Simulation summary

| Compound | Symmetry | Case | Theory | Remark | Result | lab value |
|---|---|---|---|---|---|---|
| B2NP | R3m, #160 | neutral B antisite on the P site (B(P)) (site 2 of 2), 32-atom supercell | PBEsol | - | electronic DOS in a window of about ±0.4 eV centered on the Fermi energy 0.074 states/eV per atom | - |
| titanium tin platinum sulfide (TiSn2PtS8) | P2/m, #10 | neutral S vacancy (V(S)) (next to 1 Pt and 2 Sn), 24-atom supercell | r²SCAN | - | electronic DOS in a window of about ±0.4 eV centered on the Fermi energy 0.183 states/eV per atom | - |
| barium scandium oxide (Ba3ScO) | Pm-3m, #221 | - | WC | - | electronic DOS in a window of about ±0.4 eV centered on the Fermi energy 1.596 states/eV per atom | - |
| Sc3Ir2NiSn3 intermetallic | P31m, #157 | neutral Sn antisite on the Ir site (Sn(Ir)), 27-atom supercell | r²SCAN | - | electronic DOS in a window of about ±0.4 eV centered on the Fermi energy 0.336 states/eV per atom | - |
| Sc6As3PS2 | C2/m | neutral Sc interstitial, 36-atom cell | r²SCAN | - | electronic DOS in a window of about ±0.4 eV centered on the Fermi energy 0.413 states/eV per atom | - |
| Pd3Ag7 intermetallic | P-1, #2 | Zn atom occupying an Ag lattice site (Zn(Ag)) (site 3 of 4), substituted fraction x = 1/21 | r2SCAN+SOC | - | electronic DOS in a window of about ±0.4 eV centered on the Fermi energy 0.275 states/eV per atom | - |
| Pd6CuIn5 intermetallic | C2/m, #12 | neutral Cu antisite on the In site (Cu(In)) (site 1 of 3), 24-atom supercell | PBEsol | - | electronic DOS in a window of about ±0.4 eV centered on the Fermi energy 0.387 states/eV per atom | - |
| K2OsBr6 | I4/m | Ru substituting for Os, 1 in 4 | r²SCAN | - | electronic DOS in a window of about ±0.4 eV centered on the Fermi energy 0.349 states/eV per atom; electron spin polarization in an energy window around EF -98.81 %; M_tot per cell 8 μB; maximum local spin moment 1.474 μB | - |
| cobalt carbide (Co2C) | Pnnm, #58 | - | r²SCAN | - | electronic DOS in a window of about ±0.4 eV centered on the Fermi energy 0.989 states/eV per atom; Poisson's ratio (Hill) 0.315; longitudinal sound speed in the polycrystalline material 7.338 km s⁻¹; polycrystalline transverse sound velocity 3.814 km s⁻¹; Debye characteristic temperature from elastic data 613.8 K | - |
| NiFe intermetallic | P2/m, #10 | - | HSE06 | - | electronic DOS in a window of about ±0.4 eV centered on the Fermi energy 0.410 states/eV per atom; electron spin polarization in an energy window around EF -45.37 %; maximum local spin moment 3.156 μB | Fe0.5Ni0.5 (alloy, Fm-3m): ordered moment = 2.54 μB (single crystal, for Fe, 300 K, disordered, neutron scattering) |
| Sr2RuGa3 intermetallic | P63/mmc, #194 | neutral Sr vacancy (V(Sr)), 36-atom supercell | HSE03 | - | electronic DOS in a window of about ±0.4 eV centered on the Fermi energy 0.489 states/eV per atom | - |
| RuNiCu4Al6 intermetallic | P4mm, #99 | neutral Al vacancy (V(Al)) (site 6 of 6), 48-atom supercell | OFR2 | - | electronic DOS in a window of about ±0.4 eV centered on the Fermi energy 0.302 states/eV per atom | - |
| VMnFeCo | F-43m | - | r²SCAN | doubtful | electronic DOS in a window of about ±0.4 eV centered on the Fermi energy 0.359 states/eV per atom; electron spin polarization in an energy window around EF 42.91 %; maximum local spin moment 3.139 μB | - |
| La4SbTe7 | P-4m2, #115 | neutral Te vacancy (V(Te)) (site 3 of 5), 24-atom supercell | PBEsol | - | electronic DOS in a window of about ±0.4 eV centered on the Fermi energy 0.174 states/eV per atom | - |
| AuAg4Ga intermetallic | Amm2, #38 | - | r²SCAN | - | electronic DOS in a window of about ±0.4 eV centered on the Fermi energy 0.253 states/eV per atom | - |
| MnCo2Sn intermetallic | Fm-3m, #225 | Ga atom occupying a Sn lattice site (Ga(Sn)), substituted fraction x = 1/8 | r2SCAN+rVV10 | - | electronic DOS in a window of about ±0.4 eV centered on the Fermi energy 0.583 states/eV per atom; electron spin polarization in an energy window around EF 0.12 %; M_tot per cell 40.93 μB; maximum local spin moment 3.478 μB | - |
| Hf2ZrNbN4 | P-6m2 | Pb substituting for Zr, 1 in 4 | WC | - | electronic DOS in a window of about ±0.4 eV centered on the Fermi energy 0.354 states/eV per atom | - |
| Al2Cu2PtIrTi2 | P-4m2, #115 | Pb atom occupying an Al lattice site (Pb(Al)), substituted fraction x = 1/8 | vdW-DF3-opt2 | - | electronic DOS in a window of about ±0.4 eV centered on the Fermi energy 0.504 states/eV per atom | - |
| lithium iridium lead oxide (LiIrPb2O6) | R3, #146 | - | r2SCAN+SOC | - | electronic DOS in a window of about ±0.4 eV centered on the Fermi energy 0.338 states/eV per atom | - |
| BiLa4AsSe2 | P2/m, #10 | neutral Bi interstitial (Bi(i)), 32-atom supercell | OFR2 | - | electronic DOS in a window of about ±0.4 eV centered on the Fermi energy 0.468 states/eV per atom | - |
| RhGa4Al | I4/mcm | - | PBEsol | - | electronic DOS in a window of about ±0.4 eV centered on the Fermi energy 0.355 states/eV per atom; ω_max(Γ) of the simulation cell 407.2 cm⁻¹ | - |
| La2AuIn8 intermetallic | P4/mmm, #123 | - | r²SCAN | - | electronic DOS in a window of about ±0.4 eV centered on the Fermi energy 0.416 states/eV per atom | - |
| titanium zinc nitride (Ti3ZnN) | Cmcm, #63 | P atom occupying a N lattice site (P(N)), substituted fraction x = 1/6 | PBEsol | - | electronic DOS in a window of about ±0.4 eV centered on the Fermi energy 0.712 states/eV per atom | - |
| palladium rhodium selenide (PdRhSe3) | R-3, #148 | - | HSE06 | - | electronic DOS in a window of about ±0.4 eV centered on the Fermi energy 0.431 states/eV per atom | - |
| L12 Pt3Co | - | Hf atom occupying a Pt lattice site (Hf(Pt)), substituted fraction x = 1/24 | r2SCAN+rVV10 | - | electronic DOS in a window of about ±0.4 eV centered on the Fermi energy 0.734 states/eV per atom; electron spin polarization in an energy window around EF -24.66 %; maximum local spin moment 2.268 μB | - |
| Nb14PtSn intermetallic | Cmmm, #65 | Zr atom occupying a Nb lattice site (Zr(Nb)) (site 6 of 6), 3.57% Zr substitution | r²SCAN | - | electronic DOS in a window of about ±0.4 eV centered on the Fermi energy 0.978 states/eV per atom | - |
| bismuth nickel fluoride (BiNiF6) | R-3, #148 | As atom occupying a Bi lattice site (As(Bi)), substituted fraction x = 1/4 | PBEsol | - | electronic DOS in a window of about ±0.4 eV centered on the Fermi energy 0.367 states/eV per atom; electron spin polarization in an energy window around EF -10.83 %; maximum local spin moment 1.301 μB | - |
| Ti2Hf3C2N3 | R-3m, #166 | neutral Ti antisite on the Hf site (Ti(Hf)) (next to 6 N), 40-atom supercell | r²SCAN | - | electronic DOS in a window of about ±0.4 eV centered on the Fermi energy 0.301 states/eV per atom | - |
| Sc3Pd2Ni intermetallic | P4/mmm, #123 | neutral Ni vacancy (V(Ni)), 24-atom supercell | HSE06 | - | electronic DOS in a window of about ±0.4 eV centered on the Fermi energy 0.536 states/eV per atom | - |
| cesium lithium cadmium fluoride (Cs2LiCdF6) | Fm-3m, #225 | - | MS0 | - | electronic DOS in a window of about ±0.4 eV centered on the Fermi energy 0.717 states/eV per atom | - |
| Cr4Nb4CN3 | Amm2, #38 | Cl atom occupying a N lattice site (Cl(N)) (site 2 of 2), substituted fraction x = 1/6 | r²SCAN | - | electronic DOS in a window of about ±0.4 eV centered on the Fermi energy 0.395 states/eV per atom | - |
| tungsten chromium nitride (W5Cr3N8) | P3m1, #156 | C atom occupying a N lattice site (C(N)) (site 1 of 8), 12.5% C substitution | HSE06 | - | electronic DOS in a window of about ±0.4 eV centered on the Fermi energy 0.307 states/eV per atom; electron spin polarization in an energy window around EF 1.45 %; M_tot per cell 6.497 μB; maximum local spin moment 2.030 μB | - |